compound	space group	functional	calculated bandgap [eV]	experiment
w-BN	P6_3mc	GW (G₀W₀@PBE)	6.72	BN (hexagonal, P63/mmc): band gap = 6.4 eV (approximate)